Computed values

zinc blende BiGa | revPBE+D3(BJ) | average DOS within approximately ±0.2 eV of the Fermi level: 0.091 states/eV per atom
Se3S (No. 229) | r2SCAN+D4 | bulk elastic modulus: 84 GPa
potassium rubidium nickel oxide KRb3Ni2O4 (No. 38) | DFT-PBE | a: 5.935 Å | b: 5.941 Å | lattice constant c: 13.07 Å | calculated density: 3.438 g/cm^3 | mean nearest-neighbor separation: 2.165 Å | mean Ni–neighbor distance (2 nearest neighbors): 1.700 Å
indium gallium antimonide InGa3Sb4 (No. 160), Te_Sb (site 2 of 4), site fraction 1/16 | MACE-MPA-0 (machine-learned potential) | substitution energy: -0.2 eV
AlInAsSb (No. 160), neutral Va_Sb, -1.2% biaxial strain in the (0001) plane of the ordered structure, 28-atom supercell | DFT-PBE (remark: doubtful: the moment doesn't fit the electron count, so bands are partly filled on this k-mesh) | calculated largest gap near EF: 0.476 eV | calculated gap between the highest occupied and lowest unoccupied levels: 0.000 eV
Ni3Ga2Sb2 (C2/m), (001) surface, 10.3 Å film | DFT-PBE | surface energy: 0.6 J/m2
TaWMoS6 (Cm), sheet, 2 layers | r2SCAN+rVV10 | average DOS within approximately ±0.2 eV of the Fermi level: 0.289 states/eV per atom
Co3Si (P63/mmc), (0001) surface, 5.9 Å film | optB88-vdW | work function: 5.2 eV